Simulation summary

BeLiP (No. 129), +1.5% biaxial strain in (001), no Poisson relaxation
functional: PBE
mean distance to the closest neighbouring atom: 2.359 Å
d_min(P–first shell): 2.244 Å
distance from phosphorus to the furthest atom in its first coordination sphere: 2.244 Å

Sc2SeTe2, nanosheet
functional: PBE
mean distance to the closest neighbouring atom: 2.796 Å
thickness between the outermost atoms: 6.697 Å
lattice parameter along the a axis: 4.065 Å
⟨dNN⟩ (Sc site, 6-fold coordination): 2.894 Å

HgSnCO (R3m), +3.6% shear strain between [1-100] and [0001]
functional: PBE
mean distance to the closest neighbouring atom: 2.107 Å
d_min(Hg–first shell): 2.182 Å

ordered WGe0.5Si1.5 (No. 8), -3.6% biaxial strain in (001), no Poisson relaxation
functional: PBE
mean distance to the closest neighbouring atom: 2.562 Å
d_min(Ge–first shell): 2.571 Å
distance from germanium to the furthest atom in its first coordination sphere: 2.649 Å

GePbO2 (P4mm)
functional: rev-vdW-DF2
mean distance to the closest neighbouring atom: 2.150 Å
lattice parameter along the a axis: 3.782 Å
unit-cell edge length c: 4.616 Å
⟨dNN⟩ (Ge site, 4-fold coordination): 2.084 Å

Sn2NBr, sheet
functional: PBEsol
mean distance to the closest neighbouring atom: 2.367 Å
thickness between the outermost atoms: 8.471 Å
lattice parameter along the a axis: 3.620 Å
b: 4.614 Å
mean first-shell distance ⟨R⟩ for the Sn site: 2.232 Å

CuGaO2 (Cmc21), +1.6% uniaxial strain along [001], other dimensions held
functional: rev-vdW-DF2
mean distance to the closest neighbouring atom: 1.894 Å
d_min(Ga–first shell): 1.842 Å
distance from gallium to the furthest atom in its first coordination sphere: 1.996 Å

Pb2ScKO6 (No. 38), at the lattice parameters of KScTi2O6
functional: PBE
mean distance to the closest neighbouring atom: 2.057 Å
⟨dNN⟩ (Pb site, 4-fold coordination): 2.021 Å